DFT-HSE06 gives a Ta dopant on a Ti site (Ta_Ti) (next to 6 V) in Ti5V7 (space group P-3m1) (1 of 15 replaced) (remark: doubtful: the cells may differ in a second way, such as a distortion that only some of them made, so their differences needn't come from the stated change) a ΔE_sub of -0.47 eV.